Calculated properties

With DFT-r2SCAN, we obtain for CaSc2Pd9 [P4/mmm, no. 123] a V_zz(Ca) of 0.12 ×10²¹ V/m², a quadrupole asymmetry parameter for calcium of 0.00, an absolute value of eQV_zz/h at the calcium nucleus of 0.117 MHz, a highest zero-field quadrupole resonance frequency of the Ca nuclei of 0.025 MHz, a V_zz(Sc) of -0.09 ×10²¹ V/m² and a quadrupole asymmetry parameter for scandium of 0.00.
Calculations on RbNaThSe3 [P21/m, no. 11] with r2SCAN+rVV10 yield a V_zz(Rb) of -4.59 ×10²¹ V/m², a quadrupole asymmetry parameter for rubidium of 0.26, an absolute value of eQV_zz/h at the rubidium nucleus of 14.8 MHz, a highest zero-field quadrupole resonance frequency of the Rb nuclei of 7.49 MHz, a V_zz(Na) of 0.28 ×10²¹ V/m² and a quadrupole asymmetry parameter for sodium of 1.